Calculated properties

| Crystal | System | Method | Remark | Total electron-impact ionization cross section at 70 eV [Å²] | Total electron-impact ionization cross section at 100 eV [Å²] | Total electron-impact ionization cross section at 200 eV [Å²] | Total electron-impact ionization cross section at 500 eV [Å²] | Total electron-impact ionization cross section at 1000 eV [Å²] |
|---|---|---|---|---|---|---|---|---|
| gaseous Ti(MeCp)H3 | name: trihydrido(methylcyclopentadienyl)titanium | binary-encounter-Bethe (BEB) theory on Hartree-Fock orbitals with an ωB97M-V threshold | not checked against measurements | 17.4 | 17.0 | 13.5 | 7.93 | 4.82 |
| gaseous SbH2(NEt2) | name: (diethylamido)dihydridoantimony | binary-encounter-Bethe (BEB) theory on Hartree-Fock orbitals with an ωB97M-V threshold | not checked against measurements | 18.3 | 17.5 | 13.6 | 7.84 | 4.71 |
| gaseous SeCl(OtBu) | name: (tert-butoxo)chloroselenium | binary-encounter-Bethe (BEB) theory on Hartree-Fock orbitals with an ωB97M-V threshold | not checked against measurements | 18.3 | 17.9 | 14.2 | 8.30 | 5.02 |
| gaseous VCl3(SMe) | name: trichloro(methanethiolato)vanadium | binary-encounter-Bethe (BEB) theory on G0W0 levels//ωB97X-D3(BJ) | not checked against measurements | 20.5 | 19.7 | 15.4 | 8.96 | 5.40 |
| gaseous Sc(iPr)Cl2 | name: dichloro(isopropyl)scandium | binary-encounter-Bethe (BEB) theory on Hartree-Fock orbitals with an ωB97M-V threshold | not checked against measurements | 17.5 | 16.9 | 13.3 | 7.72 | 4.66 |
| gaseous ReH3 | name: rhenium trihydride | binary-encounter-Bethe (BEB) theory on G0W0 levels//ωB97X-D3(BJ) | not checked against measurements; a ground state's spin is unsure | 7.62 | 7.21 | 5.56 | 3.21 | 1.93 |
| gaseous Ga(O)Me | name: methyloxogallium | binary-encounter-Bethe (BEB) theory on G0W0 levels//ωB97X-D3(BJ) | not checked against measurements | 8.06 | 8.02 | 6.74 | 4.28 | 2.72 |
| gaseous BMe2(OPh) | name: dimethyl(phenoxy)borane | binary-encounter-Bethe (BEB) theory on G0W0 levels//ωB97X-D3(BJ) | not checked against measurements | 23.5 | 22.9 | 18.2 | 10.7 | 6.48 |
| gaseous Pt(MeCp)HMe2 | name: hydridodimethyl(methylcyclopentadienyl)platinum | binary-encounter-Bethe (BEB) theory on Hartree-Fock orbitals with an ωB97M-V threshold | not checked against measurements | 25.5 | 24.8 | 19.8 | 11.7 | 7.08 |
| gaseous P(OH)3 | name: trihydroxyphosphine | binary-encounter-Bethe (BEB) theory on G0W0 levels//ωB97X-D3(BJ) | not checked against measurements | 8.87 | 8.96 | 7.52 | 4.62 | 2.85 |
| gaseous PtMe3(OH) | name: hydroxotrimethylplatinum | binary-encounter-Bethe (BEB) theory on G0W0 levels//ωB97X-D3(BJ) | not checked against measurements | 19.3 | 18.9 | 15.2 | 8.99 | 5.47 |
| gaseous InH2(OMe) | name: dihydrido(methoxo)indium | binary-encounter-Bethe (BEB) theory on G0W0 levels//ωB97X-D3(BJ) | not checked against measurements | 10.2 | 10.1 | 8.33 | 5.12 | 3.18 |
| gaseous InCl2(NC4H8) | name: dichloro(pyrrolidino)indium | binary-encounter-Bethe (BEB) theory on G0W0 levels//ωB97X-D3(BJ) | not checked against measurements | 23.8 | 23.2 | 18.5 | 10.9 | 6.67 |
| gaseous YMeCl2 | name: dichloro(methyl)yttrium | binary-encounter-Bethe (BEB) theory on G0W0 levels//ωB97X-D3(BJ) | not checked against measurements | 15.1 | 14.3 | 11.0 | 6.29 | 3.77 |
| gaseous BH3(py) | name: trihydrido(pyridine)boron | binary-encounter-Bethe (BEB) theory on G0W0 levels//ωB97X-D3(BJ) | not checked against measurements | 16.2 | 15.7 | 12.4 | 7.23 | 4.37 |
| gaseous IrMe(CO)4 | name: tetracarbonyl(methyl)iridium | binary-encounter-Bethe (BEB) theory on G0W0 levels//ωB97X-D3(BJ) | not checked against measurements | 21.1 | 21.1 | 17.6 | 10.8 | 6.63 |
| gaseous Sc(NH2)(OiPr)2 | name: amidodiisopropoxoscandium | binary-encounter-Bethe (BEB) theory on Hartree-Fock orbitals with an ωB97M-V threshold | not checked against measurements | 24.4 | 24.2 | 19.7 | 11.8 | 7.20 |
| gaseous ZrCp2Cl2 | name: dichlorobis(cyclopentadienyl)zirconium | binary-encounter-Bethe (BEB) theory on G0W0 levels//ωB97X-D3(BJ) | not checked against measurements | 35.5 | 34.2 | 26.6 | 15.4 | 9.29 |
| gaseous TeMeCl | name: chloro(methyl)tellurium | binary-encounter-Bethe (BEB) theory on G0W0 levels//ωB97X-D3(BJ) | not checked against measurements | 12.2 | 11.4 | 8.49 | 4.74 | 2.81 |
| gaseous C6H5Br | name: bromobenzene | binary-encounter-Bethe (BEB) theory on G0W0 levels//ωB97X-D3(BJ) | not checked against measurements | 17.9 | 17.1 | 13.3 | 7.68 | 4.62 |
| gaseous TiF2(NMe2)2 | name: bis(dimethylamido)difluorotitanium | binary-encounter-Bethe (BEB) theory on G0W0 levels//ωB97X-D3(BJ) | not checked against measurements | 22.2 | 22.2 | 18.4 | 11.2 | 6.89 |
| gaseous TiF3 | name: titanium trifluoride | binary-encounter-Bethe (BEB) theory on G0W0 levels//ωB97X-D3(BJ) | not checked against measurements | 6.39 | 6.87 | 6.34 | 4.22 | 2.70 |
| gaseous Al(OEt)2 | name: diethoxoaluminium | binary-encounter-Bethe (BEB) theory on G0W0 levels//ωB97X-D3(BJ) | not checked against measurements | 18.3 | 17.9 | 14.3 | 8.45 | 5.13 |
| gaseous LaEtCl2 | name: dichloro(ethyl)lanthanum | binary-encounter-Bethe (BEB) theory on G0W0 levels//ωB97X-D3(BJ) | not checked against measurements | 19.2 | 18.2 | 13.9 | 7.94 | 4.75 |